Computed values

According to PBEsol, Sn2STe in Cm has a cell volume per atom of 27.1 Å³ per atom.
According to PBE, niobium substituting for tantalum in C15 Co2Ta in Fd-3m, #227 (1 in 8) has a substitution energy E_sub of 0.17 eV.
At the PBE level, tetragonal Ge3NiPt2Ti3 in I-4m2, #119 shows a ΔE_f of -0.79 eV per atom.
According to LDA, the (100) surface of stishovite (SiO2) in P42/mnm (12.7 Å film) has an E_vac − E_VBM of 9.02 eV. As measured, SiO2 (amorphous) has an ionisation energy of 9.4 eV.